Computed values

Crystal  Symmetry  Case  Method  Remark  Result
B2NP  P3m1, #156  -  MACE-MPA-0 (machine-learned potential)  without LO-TO splitting  ω_max(Γ) 731 cm⁻¹
ordered InP0.5Sb0.5  P3m1, #156  -  DFT (LDA)  -  mean atomic volume 29.1 Å^3/atom
Mg2ScNbO6  P4/mmm  -  DFT-PBEsol  -  ΔE_f -2.52 eV atom⁻¹
Mg2PtO4  Imma, #74  -0.75% axial strain in the [001] direction  PET-MAD-S 1.6 (machine-learned potential)  -  mean atomic volume 11.1 Å^3/atom
CdSnO2  P4mm, #99  -  rev-vdW-DF2  -  effective mass of electrons 0.38 m_e
Mg2ZnO3  P-3m1, #164  (0001)-plane biaxial strain: +0.75%  HSE06@PBE  -  theoretical band gap E_g 4.90 eV
WTiCSi  R3m  -  DFT-r2SCAN  -  ΔE_f -0.35 eV atom⁻¹
YAgO2  P63/mmc, #194  -  GLLB-SC  -  theoretical E_g (direct) 4.545 eV